Simulation summary

[r2SCAN+rVV10] monoclinic Bi2Mg2Ba2Sb (space group C2/m, No. 12): Bader partial charge averaged over Ba sites = 1.31 e, Bader partial charge averaged over Mg sites = 1.50 e, Bader partial charge averaged over Bi sites = -1.83 e, Bader partial charge averaged over Sb sites = -1.97 e
[DFT-r2SCAN] monoclinic Sr(BrO3)2·H2O (space group C2/c, No. 15): hole effective mass at 7 degrees from the crystallographic a direction = 4.1 m_e, m_h at 7° to the (001) plane normal = 14 m_e, hole effective mass along the b axis = 19 m_e
[DFT-r2SCAN] orthorhombic Ru2ThSiC (space group Cmcm, No. 63): imaginary dielectric function ε_2 (interband only) at 0.5 eV = 46, imaginary dielectric function ε_2 (interband only) at 0.75 eV = 38, imaginary dielectric function ε_2 (interband only) at 1 eV = 32, imaginary dielectric function ε_2 (interband only) at 1.25 eV = 27, imaginary dielectric function ε_2 (interband only) at 1.5 eV = 22, imaginary dielectric function ε_2 (interband only) at 2 eV = 19
[DFT-r2SCAN] rhombohedral SnPt5 (space group R32, No. 155): d_NN(Pt–Pt) = 2.77 Å, first-neighbor distance r(Pt–Sn) = 2.79 Å
[r2SCAN+rVV10] Sr2PdBr (space group P21/m): d_NN(Pd–Pd) = 2.87 Å, first-neighbor distance r(Sr–Pd) = 3.07 Å, first-neighbor distance r(Sr–Br) = 3.32 Å
[DFT-r2SCAN] monoclinic PdNiSi2 (space group P21/m, No. 11): Fermi-level density of states = 0.32 per eV per atom
[DFT-r2SCAN] rhombohedral Ir5Ce2B2 (space group R-3m, No. 166): formation energy = -0.81 eV per atom
[r2SCAN+rVV10 shifted to the HSE06 gap] C16H20N10O4S2Zn (space group P-1): lowest photon energy with direct absorption coefficient α_dir ≥ 1 μm⁻¹ = 3.67 eV, calculated optical absorption onset relative to E_g = 0.00 eV, lowest photon energy with direct absorption coefficient α_dir ≥ 10 μm⁻¹ = 3.70 eV, direct optical absorption coefficient α at λ = 589 nm = 0.00 per μm, ideal solar conversion efficiency of a 0.5 micron thick PV cell without phonon-assisted absorption = 0.7 %
[r2SCAN+rVV10] orthorhombic IrCaBa2 (space group Immm, No. 71): imaginary dielectric function ε_2 (interband only) at 3 eV = 8.2, imaginary dielectric function ε_2 (interband only) at 5 eV = 2.9
[DFT-r2SCAN] tetragonal Zn2SrSi2 (space group P4/nmm, No. 129): λ at the reflectance dip = 750 nm, reflectivity at the bottom of the spectral dip = 39 %
[DFT-r2SCAN] tetragonal Sb2O2Se (space group I4/mmm, No. 139): calculated SOC-corrected minimum direct gap = 1.19 eV
[r2SCAN+U] orthorhombic CrK2Cl3F (space group Immm, No. 71): density-of-states mass of conduction electrons = 2.9 m_e, effective density of states for electrons at T = 300 K = 1.2e+20 cm⁻³, separation between the lowest conduction band and the next one of the same spin = 1.94 eV, effective mass of holes = 2.6 m_e, valence-band density-of-states effective mass = 8.7 m_e, effective density of states in the valence band at 300 K = 6.5e+20 cm⁻³
[r2SCAN+rVV10] monoclinic C15H14ClN5O4 (space group C2/c, No. 15): electron mass 9° off the [10−1] direction = 3.0 m_e, electron mass 10° off the [101] direction = 6.6 m_e
[DFT-r2SCAN] monoclinic Cu2Y8S (space group C2/m, No. 12): formation energy = -0.46 eV per atom
[DFT-r2SCAN] TaNbRuPt (space group Pmmm): first-neighbor distance r(Nb–Ru) = 2.79 Å, first-neighbor distance r(Ta–Pt) = 2.79 Å
[DFT-r2SCAN] tetragonal NiMg3La4 (space group P4/mmm, No. 123): product of resistivity and electron mean free path along the least favourable axis = 34.3 ×10⁻¹⁶ Ω m²